Simulation summary

r²SCAN+rVV10 run on (0001)-cut slab of B4 (wurtzite, P63mc) ZnO with 10 cationic layers and vacuum on both sides, 2×2 lateral cell of 36 Å², positive face decorated with OH⁻ and negative face with H⁺, 2 per face per cell (remark: not checked against measurements; rough) finished: energy of a triplet state above the singlet = 2.4 eV